First-principles data

Within DFT (PBEsol), a (0001)-oriented Au₆Zn₈Ga surface (#148) (film thickness 10.7 Å) is found to have a specific surface energy of 1.08 J/m2.
Within DFT (PBEsol), a (100)-oriented GaAlNAs surface (#31) (film thickness 13.9 Å) is found to have a specific surface energy of 0.60 J/m2.